{"compound": "melt-quenched amorphous InGaZnO₄ (quench rate 270 K/ps)", "system": "In atom (bonded to 5 O; 3.18 Å from the defect) at an O vacancy holding two H (charge 0; as two H on metals; the missing O was bonded to 2 In and 1 Ga; nearest metals Ga at 1.8 Å, In at 2.3 Å, Zn at 2.8 Å, In at 2.9 Å and Zn at 3.5 Å)", "method": "HSE06 on r2SCAN geometries", "remark": "such values missed their lab check, which had only other elements; a learned potential made the glass; includes a lasting rearrangement of the glass", "¹¹⁵In NQCC (C_Q) [MHz]": 172}
{"compound": "α-cristobalite SiO₂(101) surface with 4.9 NH₂/nm²", "system": "band of the antisymmetric deformation of CH3 bonded to Si (6 modes per cell) at the reacting site after the step N-H* + SiMe3(NMe2) → N-SiMe3* + HNMe2, in-plane cell area of 1.6 nm²", "method": "rev-vdW-DF2", "remark": "such values missed their lab check in r2SCAN+rVV10; one of several forms of this termination; the product may have lower forms", "intensity-weighted band center in the harmonic approximation [1/cm]": 1409}
{"compound": "tetragonal Al₄Ca", "space_group": "I4/mmm", "method": "GGA-PBEsol", "a-axis length [Å]": 4.2968, "cell length c [Å]": 11.2075, "measured": "a = 4.358, c = 11.092 Å (BaAl4 type)"}
{"compound": "polar orthorhombic (Pca21) Hf0.5Zr0.5O2 with Ga on 12.5% of the cation sites and Ta on 12.5% of the cation sites", "system": "stress-free, one quasi-random Hf12Zr12Ga4Ta4O64 cell, uniform polarization reversal with the polar and spacer layers swapping roles", "method": "r2SCAN+rVV10", "mean anion displacement between the two polarization states, relative to the cations [Å]": 0.447, "path-averaged effective charge of an anion [e]": -1.94}
{"compound": "bare amorphous HfO2", "system": "MoCl5 adsorbed on a full inhibitor layer of butanethiol (bound by BuSH → C4H9S* + H*; 0.8 per nm²), 1.19 nm² cell", "method": "r2SCAN+rVV10", "remark": "one patch of a glass that a learned potential made", "shortest distance from the molecule's Cl to the surface's Hf [Å]": 2.56, "shortest distance from the molecule's Mo to the surface's O [Å]": 1.90, "precursor Mo height above the top non-hydrogen atom of the undisturbed layer [Å]": 0.0, "net Bader charge on the adsorbed molecule [e]": -0.41}
{"compound": "RuF adsorbed on Ru/Si-terminated CsCl-type RuSi(110)", "method": "rev-vdW-DF2", "remark": "this method missed its lab check", "formation energy relative to Ru(s), HF(g) and H₂(g) [eV]": 0.88}
{"compound": "nitrogen substituting for oxygen in amorphous indium zinc oxide with In:Zn = 1:3", "system": "at an O site with original bond lengths of 1.98, 2.03 and 2.04 Å (Zn–O) and 2.06 Å (In–O)", "method": "HISS", "remark": "a learned potential made the glass; not checked against measurements, and a related check on crystals missed; one site in one model", "(+/-) charge transition level below the CBM [eV]": 0.89, "(+/-) charge transition level above the VBM [eV]": 1.92}
{"compound": "CH₄ adsorbed on the Ru(0001)(2×2)-O surface with O in hcp hollows at 1/4 ML", "system": "0.99 intact molecules per nm²", "method": "r2SCAN+rVV10", "E_def,surf [eV]": 0.02, "adsorbate distortion energy [eV]": 0.04, "interaction term of the adsorption energy, with adsorbate and surface in their deformed geometries [eV]": -0.43, "nonlocal dispersion component of E_ads [eV]": -0.19, "ΔE_ZPE on adsorption [eV]": 0.02, "maximum harmonic frequency of the adsorbate [1/cm]": 3158}
{"compound": "wurtzite gallium nitride", "space_group": "P6₃mc", "system": "As_N, charge +1, spin 1/2, about C1 symmetry, nucleus: Ga with 4 N at 1.96 to 1.97 Å, 3.27 Å from the atom with the most spin", "method": "PBEsol on HSE06 geometries", "remark": "the isotropic part lacks core polarization", "isotropic hyperfine parameter a(⁶⁹Ga) [MHz]": -13.6, "axial hyperfine coupling constant b of ⁶⁹Ga (with A∥ = a + 2b) [MHz]": 1.41}
{"compound": "amorphous ternary oxide containing indium and zinc in a mole ratio of 1 to 5", "system": "O atom (bonded to 1 In and 3 Zn; 3.13 Å from the defect) at an O vacancy holding one H (charge -1; as H on metal; the missing O was bonded to 4 Zn; nearest metals Zn at 1.8 Å, Zn at 1.9 Å, Zn at 2.1 Å, Zn at 2.7 Å and Zn at 3.1 Å)", "method": "HSE06 on r2SCAN geometries", "remark": "such values missed their lab check; a learned potential made the glass; it may ionize in a larger cell; metals trap two of the electrons, and in HSE06 such forms are almost never as stable as charge +1", "electric quadrupole coupling constant C_Q of the O-17 nucleus [MHz]": -1.92}
{"compound": "gaseous sulfuryl chloride (SO2Cl2)", "system": "O atom (bonded to S; one of 2 alike), isolated molecule", "method": "r2SCAN+rVV10", "interatomic distance between bonded O and S atoms [Å]": 1.42}
{"compound": "SrF₂(111)", "system": "reaction SrH* + F* → Sr vacancy + SrHF(g) at a top Sr atom (originally bonded to 7 F), surface area of 1.29 nm² per cell", "method": "r2SCAN+rVV10", "remark": "not checked against measurements", "desorption energy of the volatile etch product [eV]": 6.55}
{"compound": "gas-phase reaction Ir(allyl)(cod) + NH3 → Ir(NH2)(cod) + propene", "system": "cod: 1,5-cyclooctadiene", "method": "ωB97M(2)//PBE0-D3(BJ)", "remark": "not checked against measurements; the saddle lies below the separated products; the barrier from the reactants' complex may be much higher", "Δ‡H (one step, 298 K, from separated reactants) [kJ mol⁻¹]": 61.7}
{"compound": "formation of the NH₃⁺/TaF₅⁻ ion pair in electron collisions with free TaF₅(NH₃) molecules", "method": "r2SCAN-D4//ωB97X-D3(BJ)", "remark": "not checked against measurements", "reaction threshold energy from thermochemistry at 0 K [eV]": 10.19}
{"compound": "SiF2 adsorbed on Si-terminated CoSi2(111)", "method": "detailed balance with unit sticking on optB88-vdW//rev-vdW-DF2", "remark": "the same calculation in rev-vdW-DF2 missed its lab check on binding energies", "desorption rate constant at 200 °C, log10(k/s⁻¹)": -2.8, "desorption rate constant at 300 °C, log10(k/s⁻¹)": 0.5, "desorption rate constant at 400 °C, log10(k/s⁻¹)": 2.9}
{"compound": "gas-phase reaction MoO2(acac)2 → MoO(acac)2 + O", "system": "acac: acetylacetonato", "method": "ωB97M-V//PBE0-D3(BJ)", "remark": "not checked against measurements; unsure, as CCSD(T) disagrees; a ground state's spin is unsure", "DH_298 (bond dissociation enthalpy) [kJ mol⁻¹]": 485.6, "Gibbs free energy change of the reaction at 298 K and 1 bar [kJ mol⁻¹]": 443, "Gibbs free energy change of the reaction at 500 K and 1 bar [kJ mol⁻¹]": 415, "Gibbs free energy change of the reaction at 700 K and 1 bar [kJ mol⁻¹]": 386}